First-principles data

r2SCAN+rVV10 gives an As atom (bonded to 3 H, and to Hf of the surface) of intact adsorbed AsH3 on amorphous HfO2 with 6.7 OH per nm² (coverage 0.84 per nm²) (remark: one small patch, and a learned potential made the glass) a d(As–H) of 1.51 Å, an As(adsorbate)-Hf(surface) bond distance of 3.15 Å and a height above the topmost non-hydrogen atom of the adsorbate-free surface of -1.0 Å.